Simulation summary

Compound	Symmetry	Case	Functional	Remark	Result
decomposition of adsorbed CH3CH to adsorbed CH3C and adsorbed H on silicon-terminated HfSi(210) (indexed with b < c < a)	-	-	RPBE//rev-vdW-DF2	-	transition-state energy relative to the adsorbed reactant 1.11 eV
reaction ReF3(g) + e⁻ → ReF2⁺(g) + F(g) + 2e⁻	-	-	r2SCAN-D4//ωB97X-D3(BJ)	not checked against measurements	0 K thermochemical limit for the reaction 13.86 eV
the gas-phase dissociative electron attachment e⁻ + Ga(allyl)Me2 → GaMe2 + allyl⁻	-	-	CCSD(T)//ωB97X-D3(BJ)	not checked against measurements	0 K thermochemical limit for the reaction 2.18 eV
the gas-phase reaction Sb(NEt2)3 → Sb(NHEt)(NEt2)2 + C2H4	-	-	transition-state theory on PBE0-D3(BJ)	not checked against measurements	log10 of the high-pressure-limit rate constant in s⁻¹ at 200 °C -14.9; log10 of the high-pressure-limit rate constant in s⁻¹ at 300 °C -9.9; log10 of the high-pressure-limit rate constant in s⁻¹ at 400 °C -6.5
gaseous TiF4(C2H4)⁻	-	doublet, in loosely held pieces, anion of: (ethylene)tetrafluorotitanium	ωB97X-D3(BJ)	-	Hirshfeld charge on Ti 0.48 e; minimum Hirshfeld charge on a single F atom -0.36 e; maximum Hirshfeld partial charge among the F atoms -0.34 e; Hirshfeld Nα − Nβ for the Ti atom 0.90; lowest Hirshfeld spin population (Nα − Nβ) on one F atom 0.02; maximum Hirshfeld spin population on a single F atom 0.03
interstitial H near the interface of SiO2 on Si(110)	-	7.5 Å into the Si from interface 2, bonded to 2 Si at charge +1, bonded to 1 Si at charge -1	HISS	one site in one model; the same calculation in HSE06 missed its lab check	U_eff (q = 0) -0.34 eV
the aqueous equilibrium [ScF(H2O)5]²⁺ ⇌ [ScF(OH)(H2O)4]⁺ + H⁺	-	-	ωB97M-V/SMD//B3LYP-D4 with 12 explicit outer waters	this method missed its lab check; the method's mean absolute error on like measurements is 1.6 log units	acid dissociation exponent at 25 °C 1.8; standard Gibbs free energy of reaction at 25 °C 10.1 kJ mol⁻¹
Ru	-	vacancy-mediated tantalum diffusion on the ruthenium sublattice, path: the lowest for long-range travel	RPBE	-	diffusion energy barrier 2.22 eV
amorphous InGaZnO4 with a surface OH density of 6.9 nm⁻²	-	C atom (bonded to 3 H and Al; C-Al 1.97 Å) of intact adsorbed AlMe2Cl, adsorption density 0.86 nm⁻²	r2SCAN ΔSCF on r2SCAN+rVV10 geometries	its lab check passed, but had no case like this; one small patch, and a learned potential made the glass; the surface is metastable, as it has a lower form; a bond of the surface opens	carbon 1s ionisation energy referred to the adsorbate-free surface's vacuum level after calibration against a single measured line 288.33 eV
gaseous C6H6NO (SMILES Nc1ccc([O])cc1)	-	-	ωB97M-V//ωB97X-D3(BJ)	not checked against measurements	IP_ad 7.05 eV
the reaction PO* → O* + P* on Si-terminated NiSi2(111)	-	-	r2SCAN+rVV10//rev-vdW-DF2	not checked against measurements	ΔE of reaction with adsorbates at infinite separation 0.29 eV
the reaction IrCp(CO)2* + O* → Ir(cyclo[CCHCHCHCH])(CO)2* + OH* on Ir(211)	-	-	harmonic transition-state theory on RPBE//rev-vdW-DF2	-	lg(k_rev/s⁻¹) at 300 °C, site-normalised, unit coverages -12.2
reaction MoH2Cp2* → MoHCp2* + H* on Mo(110) precovered with 4.6 H per nm²	-	1.75 nm² of surface per periodic cell	harmonic transition-state theory on RPBE//rev-vdW-DF2	may be too fast, as any rise to the separated fragments isn't counted	log10 of the forward rate coefficient in s⁻¹ at 200 °C 9.8; log10 of the forward rate coefficient in s⁻¹ at 300 °C 10.4; log10 of the forward rate coefficient in s⁻¹ at 400 °C 10.9; log10 of the reactive sticking probability at 300 °C, assuming no blocking by the layer 0.0
gas-phase reaction GaH2(NEt2) → GaH2 + NEt2	-	-	a collision-limit estimate on r2SCAN-D4//PBE0-D3(BJ)	not checked against measurements	log10 of the upper limit to the high-pressure-limit rate constant (s⁻¹) at 200 °C -15.3; log10 of the upper limit to the high-pressure-limit rate constant (s⁻¹) at 300 °C -9.4; log10 of the upper limit to the high-pressure-limit rate constant (s⁻¹) at 400 °C -5.2
vapor-phase elimination of atomic O from IrO2Br2 to give IrOBr2	-	-	PBE0-D3(BJ)//ωB97X-D3(BJ)	not checked against measurements	bond dissociation energy (BDE) at 0 K 3.20 eV
Re-Al compound Re2Al	No. 139	carbon displaced off-center from the rhenium lattice site	r2SCAN + defect scattering theory	not checked against measurements	orientationally averaged specific residual resistivity (dilute limit) 39.8 μΩ cm per at.%; residual resistivity increase per at.% of defects along [100], dilute limit 32.6 μΩ cm per at.%; specific residual resistivity along the c axis (dilute limit) 54.2 μΩ cm per at.%
(001)-oriented polar orthorhombic HfO2 (space group Pca2_1) between short-circuited nitrogen-terminated MoN(0001) electrodes	-	8 cation planes thick, NiAs-type MoN strained to fit the film, abrupt single-domain model, polarization counted from cubic fluorite, polarity named as it started, at the interface that the polarization points toward	r2SCAN+rVV10	not checked against measurements; the electrode is strained by up to 5.7%; the film didn't stay uniform, so its phase and any polarization are only the starting ones; an electrode reconstructed; the film reconstructed here	areal density of contacts between oxygen in the film and molybdenum in the electrode 1.3 per nm²; shortest O(film)–Mo(electrode) distance 1.97 Å; average length of interfacial contacts between O atoms of the film and Mo atoms of the electrode 1.97 Å; areal density of contacts between hafnium in the film and nitrogen in the electrode 15.3 per nm²; shortest Hf(film)–N(electrode) distance 2.11 Å; average length of interfacial contacts between Hf atoms of the film and N atoms of the electrode 2.44 Å
MnF + O⁻ channel of DEA to gaseous MnOF	-	-	B2GP-PLYP-D3(BJ)//ωB97X-D3(BJ)	not checked against measurements	0 K thermochemical limit for the reaction 2.41 eV
isolated system of one neutral potassium atom and one neutral thallium atom	-	unrestricted formalism, lowest electronic state obtained	scalar-relativistic r2SCAN	-	Nα − Nβ at R = 0.3 Å 0.00; Nα − Nβ at R = 0.35 Å 0.00; Nα − Nβ at R = 0.4 Å 0.00; Nα − Nβ at R = 0.45 Å 0.00; Nα − Nβ at R = 0.5 Å 4; Nα − Nβ at R = 0.6 Å 4
zincblende BN	-	yttrium replacing boron, neutral charge state, defect density 1×10²⁰ cm⁻³	r2SCAN + T-matrix and Boltzmann transport	this method missed its lab check	lattice contribution to thermal conductivity at 300 K including boundary scattering with Lb = 20 nm 53.4 W m-1 K-1; lattice contribution to thermal conductivity at 300 K including boundary scattering with Lb = 100 nm 122 W m-1 K-1; lattice contribution to thermal conductivity at 300 K including boundary scattering with Lb = 1000 nm 191 W m-1 K-1
wurtzite CdSe	No. 186	tin replacing selenium	r2SCAN+rVV10	-	r_min(Sn–Se), charge state q = +4 2.82 Å; tin displacement from the lattice site in the +4 charge state 1.70 Å; r_min(Sn–Se), charge state q = +2 2.76 Å; tin displacement from the lattice site in the +2 charge state 2.10 Å
the Σ83 (735)[11-2] symmetric tilt grain boundary in diamond-cubic Si	-	-	GGA-PBEsol	from thin grains and few k-points, so it can be tenths of an eV off	calculated band gap 0.81 eV
an isolated pair of neutral Sc and Ag atoms	-	lowest electronic state found, relative to the separate atoms	scalar-relativistic CCSD(T)	not checked against measurements	two-body interaction energy at 0.7 Å separation 556.1 eV; two-body interaction energy at 0.8 Å separation 325.1 eV; two-body interaction energy at 0.9 Å separation 198.6 eV; two-body interaction energy at 1 Å separation 125.7 eV; two-body interaction energy at 1.1 Å separation 81.22 eV; two-body interaction energy at 1.2 Å separation 53.04 eV
Rh-Al compound RhAl	No. 221	unsupported nanowire of diameter 0.49 nm with its axis along [110], made, 6-atom Al3Rh3 repeat unit	r²SCAN	this method missed its lab check on elements' work functions; counted from a Fermi level inside its gap	WF 4.42 eV
Ni-Hg compound NiHg4	No. 229	cell and coordinates from the r²SCAN meta-GGA	r2SCAN + Boltzmann transport with a constant mean free path	this method missed its lab check	295 K ordinary Hall coeff. (low field, − for electrons, + for holes) 7.04 ×10⁻¹⁰ m³/C
Ti vacancy in a stack of monoclinic ZrO2(010) between TiN(001) electrodes	-	at interface 1, in the electrode monolayer next to the oxide, with 5 N–defect and 1 O–defect bonds, 9.2×10¹³ cm⁻²	GGA-PBEsol	one site in one model; includes a wider rearrangement of the stack; not checked against measurements	formation energy at the electrode's Fermi level (against hcp Ti) 4.72 eV
magnesium oxide (MgO)	-	platinum in an interstitial position	DD-RSH-CAM	a lower state may be missing; spin-orbit coupling matters here, and is left out; less sure for a partly filled d or f shell; a charge may not be stable; the host's gap may be too wide; this method missed its lab check	charge-state transition level (+/2+) referenced to the VBM 3.97 eV; charge-state transition level (+/2+) under the CBM 4.56 eV; charge-state transition level (0/+) referenced to the VBM 4.08 eV; charge-state transition level (0/+) under the CBM 4.44 eV
single Cu atom on freestanding pristine monolayer ZrS2 in the 1T phase	-	at the transition state for crossing the sheet	r2SCAN+rVV10	-	vertical distance from the sheet midplane 0.35 Å; Bader charge of Cu 0.31 e; shortest Cu–S interatomic distance 2.13 Å; shortest Cu–Zr interatomic distance 2.49 Å; sheet deformation energy 2.41 eV
cubic Sc2O3	No. 206	germanium replacing scandium, Wyckoff 8a site with 6 O neighbours, mean distance 2.12 Å, chemical potentials set to the elemental phases	HSE	a hybrid suits this metal reservoir poorly; not checked against measurements	formation energy ΔEf with the Fermi level at the center of the bandgap 5.58 eV; favoured charge state with the Fermi energy at the middle of the band gap 1 e; ΔEf(q = +1) with the Fermi energy at the VBM 2.72 eV; ΔEf(q = -1) with the Fermi energy at the VBM 11.13 eV
clean (110) surface of tungsten	-	reaction MoCl5 → MoCl4* + Cl* at a full inhibitor layer of butanethiol (bound by BuSH → C4H9* + S* + ½ H2; 2.7 per nm²), less one molecule per cell,, cell footprint 1.48 nm²	optB88-vdW//r2SCAN+rVV10	not checked against measurements	energy of the adsorbed products relative to the separated reactants -5.26 eV
aluminum nitride (AlN)	-	gallium replacing aluminum, direction-averaged value for charge-neutral defects	r2SCAN + T-matrix and Boltzmann transport	this method missed its lab check	lattice thermal conductivity (LTC) with 1 × 10^17 defects/cm^3 at T = 300 K 344 W m-1 K-1; phononic thermal conductivity at 300 K with 1 × 10¹⁸ defects per cubic centimeter 338 W m-1 K-1; κph (T = 300 K, n_def = 1 × 10¹⁹ cm⁻³) 299 W m-1 K-1; lattice thermal conductivity at 300 K for a defect concentration of 1 × 10²⁰ cm⁻³ 184 W m-1 K-1; lattice thermal conductivity at 300 K for a defect concentration of 1 × 10²¹ cm⁻³ 71.6 W m-1 K-1
gas-phase DI process e⁻ + Pt(PF3)4 → 2e⁻ + Pt(PF3)3⁺ + PF3	-	-	PBE0-D3(BJ)//ωB97X-D3(BJ)	not checked against measurements	0 K thermochemical limit for the reaction 9.69 eV